| Crystal | Symmetry | Case | Theory | Surface energy σ [J m⁻²] |
|---|---|---|---|---|
| KCo2Ge2 | I4/mmm, #139 | (001) surface plane | r²SCAN | 0.41 |
| Fe5Pt3 | I4/mmm | (101) surface | r²SCAN | 1.90 |